Simulation summary

willemite-II trisilicon tetranitride by HSE06@PBE => calculated lowest direct band-gap energy E_dir 5.678 eV; vs experiment: Si3N4 (γ, spinel, Fd-3m): band gap 5.05 eV (direct)